Task: estimate the r²SCAN + T-matrix and Boltzmann transport result for Ga incorporated on the Si sublattice in 4H-SiC (4H polytype, hexagonal (h) Si site, charge -1, no free-carrier scattering, 1e20 defects/cm³) (remark: this method missed its lab check on dopants that give free carriers; the defect's scattering is probably a little low).
Answer: average phonon-defect scattering rate at 2 THz 0.21 ns⁻¹, average phonon-defect scattering rate at 3 THz 1.6 ns⁻¹, average phonon-defect scattering rate at 4 THz 9.5 ns⁻¹, average phonon-defect scattering rate at 6 THz 310 ns⁻¹, average phonon-defect scattering rate at 8 THz 85 ns⁻¹ and average phonon-defect scattering rate at 12 THz 69 ns⁻¹

Task: estimate the r²SCAN molecular dynamics result for a recoil event initiated on the silicon sublattice of Si₃N₄ (β-Si3N4 structure, bonded to 4 N, 182-atom cell at 0 K, kicked along [-0.23 -0.31 0.54 1], 41° from pointing at a bonded neighbour, on a line that passes 0.8 Å from the N atom 3.8 Å ahead, one trajectory after a recoil of 56.3 eV).
Answer: final N_vac(N) 0.00, final N_vac(Si) 1, final N_int + N_off-site + N_antisite 2, like-atom replacement count 1 and final PKA displacement 3.9 angstrom

Q: What does RPBE//rev-vdW-DF2 give for the surface reaction TaCl₅(ads) + AlI₃(ads) → AlClI₃(ads) + TaCl₄(ads) on Al-terminated Al₃Ta(110) (remark: this method puts whole depositions too far uphill; a bond is so stretched that an adsorbate may be little more than its pieces; the program warned about an electronic state)?
A: The ΔE of reaction with adsorbates at infinite separation is -0.18 eV.

Task: estimate the ωB97M(2)//PBE0-D3(BJ) result for the gas-phase reaction GeH3(OEt) → GeH2 + EtOH (remark: not checked against measurements).
Answer: ΔrH(298 K) 177.8 kJ/mol